Ag5Y (space group F-43m), neutral Ag on the Y site, supercell of 24 atoms by vdW-DF-cx → density of states within about 0.4 eV of the Fermi energy 0.444 states/eV per atom
layered LiRhO2 (space group R-3m), (11-20) surface, 9.1 Å film by DFT-r2SCAN → mean nearest-neighbour distance 1.979 Å, height difference between the highest and lowest nuclei in the film 7.632 Å, minimum interatomic distance 1.940 Å
ordered W0.5Mo0.5, (111) thin film, around 7 angstroms thick, outermost tungsten swapped out for tantalum by DFT-PBEsol → computed bandgap 0.00 eV
O5Sc2Si (space group I41/amd) by DFT-PBEsol → C33 218.9 GPa, C44 93.62 GPa, ν (Hill average) 0.275, polycrystalline P-wave velocity 9.430 km s⁻¹, transverse sound velocity v_t of the polycrystalline aggregate 5.254 km s⁻¹, elastic Debye temperature θ_D 753.7 K
(11-20)-oriented GeIKO6 surface (space group P312), slab thickness = 10.1 Å by DFT (LDA) → ionization energy 6.83 eV
Ag4AlAu (space group Cmmm) by r2SCAN+SOC → heat of formation -0.09 eV/atom
CrMo3 (space group P4/mmm) by DFT-PBEsol → C33 487.9 GPa, C44 95.00 GPa, ν (Hill average) 0.313, polycrystalline P-wave velocity 6.639 km s⁻¹, transverse sound velocity v_t of the polycrystalline aggregate 3.465 km s⁻¹, elastic Debye temperature θ_D 474.9 K
Pd8AgTe2 (space group C2/m), (110) surface, 7.8 Å film by DFT (LDA) → density of states within about 0.2 eV of the Fermi energy 0.636 states/eV per atom
(1 0 0)-oriented F8NiPd2 surface (space group C2/m), slab thickness = 8.9 Å by DFT-PBEsol (remark: not the ground state; doubtful) → near-E_F spin polarization 18.11 %
As2CuMg2O8 (space group P-1) by DFT-r2SCAN (remark: doubtful: two programs disagree under PBEsol) → effective mass of electrons 6.92 m_e
ZrMnGe, (001) film, about 14 Å thick (on the ordered crystal's own axes), with Ta for the outermost Zr by DFT-HSE06 → magnetic moment per atom 0.79 Bohr magnetons per atom
Hf5N6Ti (space group P-6m2), neutral Ti on the Hf site (site 1 of 3), supercell of 48 atoms by mBEEF → density of states within about 0.4 eV of the Fermi energy 0.260 states/eV per atom